With GGA-PBE, we obtain for a (110) film of CsI (about 11 Å thick, with K for the outermost Cs) an ionisation energy of 5.41 eV.
With GGA-PBEsol, we obtain for the Zr4CrN5 (0 1 0) surface (space group Immm) (6.8 Å thick film) a surface energy per unit area of 1.48 J/m2.
With GGA-PBEsol, we obtain for the TiMoP2 (0 1 0) surface (space group Imm2) (4.9 Å thick film) (remark: doubtful: the average over energy may be far from the value at the Fermi level itself, and can even change the other way) a density of states N(E) averaged over approximately EF ± 0.2 eV of 0.772 states/eV per atom.
With r2SCAN meta-GGA, we obtain for the (11-20) surface of ScTlS2 (space group P63/mmc) (5.6 Å film) an EA of 3.06 eV.
Calculations on TiNbGe2 (space group Cmmm) with GGA-PBEsol yield a density of states N(E) averaged over approximately EF ± 0.2 eV of 0.533 states/eV per atom.
Calculations on a neutral N vacancy (site 6 of 6) in ScIn3Al2N6 (space group P3m1) (36-atom cell) with GGA-PBEsol yield a net magnetic moment of the simulation cell (spin only) of 0.923 μB and a maximum local spin moment of 0.077 μB.
Calculations on SnCrO4 (space group Cmmm) with GGA-PBEsol yield a lattice parameter along the a axis of 6.501 Å, a length of lattice vector b of 6.535 Å, a lattice constant c of 3.056 Å, a volumetric mass density of 6.005 g/cm^3, a mean nearest-neighbour distance of 1.934 Å and a mean Sn–neighbor distance (6 nearest neighbors) of 2.055 Å.
With WC, we obtain for an isolated sheet of 1T-tantalum disulfide (1 ML) a density of states N(E) averaged over approximately EF ± 0.2 eV of 0.495 states/eV per atom.
With GGA-PBE, we obtain for the (110) surface of Li4C2PN3 (space group Amm2) (6.0 Å film) (remark: doubtful: it includes the strain energy of another functional's geometry) a surface energy per unit area of 0.12 J/m2.
With GGA-PBEsol, we obtain for an iron-on-iridium substitution in Zr2IrAuSn2 (space group R3m) (1 out of 4) a net magnetic moment of the simulation cell (spin only) of 0.918 μB and a maximum local spin moment of 0.734 μB.
With HSE06@PBE, we obtain for Bi2Sb2Se3Te3 (space group Cm) a theoretical band-gap energy of 0.45 eV.
With GGA-PBEsol, we obtain for potassium tetrafluoromanganate(II) (K2MnF4) (space group I4/mmm) a maximum local spin moment of 4.067 μB. Measurements on K2MnF4 (I4/mmm) find an ordered moment of 4.5 μB (tetragonal, for Mn, neutron diffraction).